Crystal; Space group; System; Method; Result
Ta2AuAl; P4/mmm; -; DFT-PBEsol; "lowest optical phonon at the zone centre (negative if imaginary) 91.37 cm⁻¹; resistivity from phonons at 300 K (along c) 60.92 μΩ cm; electron-phonon coupling constant λ 0.351; electrons' mean free path at 300 K 7.481 nm"
NaSbSe2; R-3m; fixed NaGdSe2 cell; MACE-MPA-0 (machine-learned potential); lowest optical phonon at the zone centre (negative if imaginary) 60.68 cm⁻¹
Mo6GeSi2; P-62m; -; PET-OMat-S (machine-learned potential); lowest optical phonon at the zone centre (negative if imaginary) 63.43 cm⁻¹
Ba3Se2Te; P-3m1; -; PET-OMAD-S (machine-learned potential); "lowest optical phonon at the zone centre (negative if imaginary) 57.11 cm⁻¹; mean lattice thermal conductivity at 300 K 3.747 W/(m K); lattice thermal conductivity across the c axis at 300 K 3.669 W/(m K); lattice thermal conductivity along the c axis at 300 K 3.904 W/(m K); mean lattice thermal conductivity at 300 K with a single isotope of each element 3.793 W/(m K)"